G₀W₀@r2SCAN (with r2SCAN's spin-orbit coupling added) gives Sr2Bi2S5 (P-3m1) a theoretical direct QP gap (G₀W₀+SOC) of 1.33 eV and a lowest direct bandgap relative to the fundamental bandgap (one-shot GW with spin-orbit interaction) of 0.00 eV. BEEF-vdW, on RPBE's structures predicts that the (10-1) surface of Au8In3Sn (Cm) has an E_ads of COOH (BEEF-vdW) of -0.18 eV, an E_ads(COOH) − E_ads(HCOO) (BEEF-vdW) of 1.05 eV and an E_ads of HCOO (BEEF-vdW) of -1.22 eV. r2SCAN+rVV10 predicts that Cs2F8Mn (Pnma) has a rigidity modulus of 8 GPa and a modulus of elasticity of 21 GPa. r²SCAN gives ordered Ta0.1875Nb0.8125 (Amm2) a theoretical density of 10.08 g/cc, an energy above the convex hull of competing phases of 0 meV atom⁻¹, an atomization energy per atom of 6.72 eV atom⁻¹ and a density of states at the Fermi energy of 1.35 per eV per atom. r²SCAN predicts that the (210) facet of CoSSb (P213) (NSP calculation) has a specific surface energy of 1.02 J m⁻². r²SCAN gives a dilute Bi impurity in FeB-type BHf (Pnma) a dilute heat of solution of Bi of 3.84 eV, an E_sol(Bi) at the solubility limit of 4.49 eV and a ΔV_rel(Bi) of 21.6 Å^3. r²SCAN gives CaGe2Rh2 (I4/mmm) a rigidity modulus of 63 GPa and a modulus of elasticity of 160 GPa. r2SCAN, against HSE06's band edges gives a phosphorus dopant on an oxygen site (PO) in layered perovskite Ca2Nb2O7 (P21) a defect emission peak energy of 2.37 eV and a classical carrier capture barrier ΔEb of 1.54 eV. r2SCAN+rVV10 gives As16Ba12HfNa15 (P1) a formation energy of -1.00 eV atom⁻¹. LDA gives C3HfZr2 (P-3m1) a magnetic moment per atom of 0.00 μ_B/atom. r2SCAN with spin-orbit coupling predicts that Al2BiAs (I-42d) has an energy separation between the valence-band maximum and the split-off band in r2SCAN of 1.283 eV, a valence-band-edge spin splitting calculated with r²SCAN of 0.000 meV, a linear spin-splitting coefficient at the valence band maximum (r2SCAN) of 0.13 eV Å, a r2SCAN Rashba fraction of the VBM spin texture of 0.00 % and a uniaxial share of the spin texture around the valence band maximum, calculated with r2SCAN of 50 %. r²SCAN gives Ge6Pt4Y3 (P21/m) a magnetic moment per atom of 0.00 μ_B/atom.